Calculations on the (10-10) surface of Hf3PtCu2Zn3 [P-62m] (11.8 Å film) with GAM yield a work function of 3.69 eV.
Calculations on a (0 0 1) slab of IrGe4 [Ccce] (d_slab = 11.4 Å) with r2SCAN+SOC yield a work function of 4.50 eV.
With r2SCAN, we obtain for a (1 1 0) slab of Sn2Au2PdSb2 [C2/m] (d_slab = 3.9 Å) a work function of 4.40 eV.
Calculations on the (110) surface of V3Ru2 [P4/mmm] (6.3 Å film) with r2SCAN yield a work function of 4.71 eV.
With mBEEF, we obtain for a (010)-oriented film of Pd4InSb3 (film thickness ~11 Å, plane indexed on the ordered lattice) (remark: doubtful: the cells may differ in a second way, such as a distortion that only some of them made, so their differences needn't come from the stated change) a work function of 4.97 eV.
Calculations on a (1 1 0) slab of InSc3Mg [Cmcm] (d_slab = 9.1 Å) with PBEsol yield a work function of 3.37 eV.
With PBEsol, we obtain for a (3 1 1) slab of Bi3Ba [Pm-3m] (d_slab = 9.1 Å) a work function of 3.26 eV.
With r2SCAN, we obtain for a (0 0 1) slab of GaIn6Mg5 [Immm] (d_slab = 6.7 Å) a work function of 4.01 eV.
Calculations on a (10-10)-oriented film of Bi2PdCa6 (around 7 Å in thickness, indices relative to the ordered structure's axes, outermost Ca exchanged for Sr) with PBEsol yield a work function of 2.68 eV.
With r2SCAN, we obtain for a (1 0 0) slab of Al2BaGe2 [I4/mmm] (d_slab = 6.4 Å) a work function of 3.84 eV.
Calculations on a (10-10) slab of Rh5Cr [P-62m] (d_slab = 16.0 Å) with PBEsol yield a work function of 4.65 eV.
With rMS-RPBEl, we obtain for a (100)-oriented film of Al3IrLa (film thickness ~9 Å) a work function of 3.69 eV.
Calculations on a (11-20) slab of Y3Se2 [R-3c] (d_slab = 13.7 Å) with PBEsol yield a work function of 2.74 eV.
With PBEsol, we obtain for a silicon substitutional on gallium in a sheet of Ga2Mn2Se5 (25% Si doping) (remark: not the ground state; doubtful) a work function of 3.79 eV.
Calculations on a (10-10) slab of ZnRuLa [P-62m] (d_slab = 6.0 Å) with r2SCAN+rVV10+SOC yield a work function of 2.88 eV.
With HSE06+D3(BJ), we obtain for an isolated sheet of Ni2PTe2 [P63/mmc] (layer count 2) a work function of 4.46 eV.